First-principles data

| Formula | Space group | System | Method | Result |
|---|---|---|---|---|
| Zr2Cu2Ag | P4/mbm, tetragonal | - | DFT (r2SCAN) | wavelength at the reflectance minimum 570 nm; reflectance at the dip minimum 47 % |
| Nb6NiRu5 | C2/m, monoclinic | - | DFT (r2SCAN) | EFG V_zz (Ni) -2.01 ×10²¹ V/m²; nickel electric field gradient (EFG) asymmetry parameter 0.39; unsigned quadrupole coupling constant (QCC) of Ni 7.89 MHz; maximum nickel nuclear quadrupole resonance (NQR) frequency 4.05 MHz |
| Cs2HgF | C2/m, monoclinic | - | r2SCAN+rVV10 | plasma frequency ω_p 2.32 eV; root mean square (RMS) electron velocity on the Fermi surface 3.80 ×10⁵ m/s; product of resistivity and mean free path 39.8 ×10⁻¹⁶ Ω m²; ω_p,min 0.44 eV; maximum Drude plasma frequency 3.31 eV; ρ_0λ along the best axis 20.6 ×10⁻¹⁶ Ω m² |
| Y2Rh3CuGe4 | P-4m2 | - | DFT (r2SCAN) | bulk modulus B_0 139 GPa |
| Ba4HfS6 | R-3c, rhombohedral | - | r2SCAN+rVV10 | distance to the convex hull 0.0 meV per atom; E_coh 5.45 eV atom⁻¹; ρ_calc 4.92 g/cm³; ΔE_f with SOC -2.349 eV atom⁻¹ |
| EuY2Cu2Al7 | R-3m, rhombohedral | 151Eu nuclear gamma resonance (NGR) spectrum | DFT (r2SCAN) | δ(Eu) relative to EuF3 -7.6 mm/s; nuclear quadrupole coupling constant of europium 7.61 mm/s; EFG V_zz (Eu) 6.06 ×10²¹ V/m²; europium electric field gradient (EFG) asymmetry parameter 0.02 |
| ZrTi2Ni6 | P-1, triclinic | - | DFT (r2SCAN) | ρλ product along the least favorable axis 22.1 ×10⁻¹⁶ Ω m² |
| Ba2LaPtO6 | Fm-3m, cubic | - | DFT (r2SCAN) | maximum oxygen nuclear quadrupole resonance (NQR) frequency 1.61 MHz |
| CaRhIn5 | P4/mmm, tetragonal | - | DFT (r2SCAN) | volume 23.2 A^3/atom |
| K2Pb3F8 | C2/m, monoclinic | - | r2SCAN shifted to the HSE06 gap | refractive index along a* (λ = 589 nm) 1.59; n_b(589 nm) 1.63; real part of the refractive index for E ∥ c at 589 nm 1.63 |
| HfTa2Nb3 | P4/mmm, tetragonal | - | DFT (r2SCAN) | bulk modulus B_0 161 GPa |
| La2GeS5 | Pbam, orthorhombic | - | DFT (r2SCAN) | La 5d PDOS at E_F (states/eV/La atom) 0.003; La 4f PDOS at E_F (states/eV/La atom) 0.005; Ge 4s PDOS at E_F (states/eV/Ge atom) 0.013; Ge 4p PDOS at E_F (states/eV/Ge atom) 0.010; S 3p PDOS at E_F (states/eV/S atom) 0.059 |
| MgPd4Zn | C2/m, monoclinic | - | DFT (r2SCAN) | CIELAB lightness L* 80; CIELAB a* 1; CIE 1976 b* coordinate 6; C* 6 |
| U2Rh2Sn | P4/mbm, tetragonal | - | DFT (r2SCAN) | 5s-projected electron count per Sn site in the occupied bands 1.3; E_F-referenced center of mass of the occupied Sn 5s partial DOS -7.71 eV; 5p-projected electron count per Sn site in the occupied bands 2.4; E_F-referenced center of mass of the occupied Sn 5p partial DOS -2.92 eV |
| Ba8PtIn2 | C2/m | - | DFT (r2SCAN) | formation energy per atom -0.40 eV atom⁻¹ |
| Rb2LaPuSe4 | P2/m, monoclinic | - | r2SCAN+rVV10 | mean Bader charge on rubidium atoms 0.79 e; mean Bader charge on lanthanum atoms 1.85 e; mean Bader charge on plutonium atoms 1.76 e; mean Bader charge on selenium atoms -1.30 e |